First-principles data

We ran r2SCAN+rVV10 on RbMgPuBr6 in P-31c and found that its formation energy is -1.85 eV/atom. We ran r2SCAN on Ti$_5$GaGe$_3$ (titanium gallium germanide) in P6$_3$/mcm and found that its formation energy is -0.68 eV/atom. We ran r2SCAN on intermetallic Ni$_5$Ir$_2$Ga in Fmmm and found that its formation energy is -0.09 eV/atom. We ran r2SCAN on MgO (magnesium oxide) in P4$_2$/mnm and found that its formation energy is -2.83 eV/atom. As measured, MgO (Fm-3m) has a formation enthalpy of -601.6 kJ/mol. We ran r2SCAN+rVV10 on Ba$_3$BiI$_3$ (barium bismuth iodide) in Pm$\bar{3}$m and found that its formation energy is -1.78 eV/atom. We ran r2SCAN on intermetallic Y$_5$Ni$_2$Bi in I4/mcm and found that its formation energy is -0.48 eV/atom. We ran r2SCAN+U on NaSr$_3$CoO$_6$ (sodium strontium cobalt oxide) in R$\bar{3}$c and found that its formation energy is -2.25 eV/atom. We ran r2SCAN+rVV10 on TaOBr$_2$ in C2/m and found that its formation energy is -1.80 eV/atom. We ran r2SCAN on Ba2CuGa7 in P4mm and found that its formation energy is -0.45 eV/atom. We ran r2SCAN on Cs2PaO4 in I4/mmm and found that its formation energy is -2.66 eV/atom. When C$_{27}$H$_{34}$N$_6$RuSi$_3$ in R3 is calculated with r2SCAN+rVV10, the formation energy is -0.10 eV/atom. When Ag$_5$PdTe$_6$ (silver palladium telluride) in C2/m is calculated with r2SCAN+rVV10, the formation energy is -0.09 eV/atom. When KNdS2 in R-3m is calculated with r2SCAN+rVV10, the formation energy is -2.15 eV/atom. We ran r2SCAN+U on Co$_2$AsO$_5$H in Pnnm and found that its formation energy is -1.39 eV/atom. When KZnInP$_2$ (potassium zinc indium phosphide) in C2/m is calculated with r2SCAN+rVV10, the formation energy is -0.43 eV/atom. When LiScHfS$_4$ (lithium scandium hafnium sulfide) in Imma is calculated with r2SCAN, the formation energy is -1.94 eV/atom. When Hf5NiSn3 in P63/mcm is calculated with r2SCAN, the formation energy is -0.45 eV/atom. When CuScS$_2$ (copper scandium sulfide) in C2/m is calculated with r2SCAN, the formation energy is -1.47 eV/atom. We ran r2SCAN on Y$_2$Ni$_4$IrAs$_3$ (yttrium nickel iridium arsenide) in P$\bar{4}$m2 and found that its formation energy is -0.71 eV/atom. When intermetallic CaLa$_6$In$_5$ in Immm is calculated with r2SCAN, the formation energy is -0.54 eV/atom. When BaPu$_2$Cl$_8$ (barium plutonium chloride) in P$\bar{1}$ is calculated with r2SCAN+rVV10, the formation energy is -2.64 eV/atom. When K$_3$BiCd$_2$O$_6$ (potassium bismuth cadmium oxide) in C2/m is calculated with r2SCAN, the formation energy is -1.43 eV/atom. We ran r2SCAN on RbCuCdO2 in P2/c and found that its formation energy is -1.09 eV/atom. When La$_3$Zn$_4$Ge$_4$ (lanthanum zinc germanide) in C2/m is calculated with r2SCAN, the formation energy is -0.67 eV/atom. When intermetallic TaCu$_5$ in P4/mmm is calculated with r2SCAN, the formation energy is 0.07 eV/atom. When intermetallic RuIrZn in I4mm is calculated with r2SCAN, the formation energy is -0.09 eV/atom. We ran r2SCAN on intermetallic LaY$_2$In in P4/mmm and found that its formation energy is -0.33 eV/atom. We ran r2SCAN on intermetallic V$_3$IrPt$_2$ in Imma and found that its formation energy is -0.62 eV/atom. We ran r2SCAN on intermetallic HfTaSn in P4/nmm and found that its formation energy is -0.26 eV/atom. We ran r2SCAN on Ni3RhPd in P-1 and found that its formation energy is 0.04 eV/atom. When intermetallic Ag$_6$ZnGa in P$\bar{1}$ is calculated with r2SCAN, the formation energy is 0.06 eV/atom. When Na₂CeAg₂S₄ in No. 12 is calculated with r2SCAN, the formation energy is -1.21 eV/atom.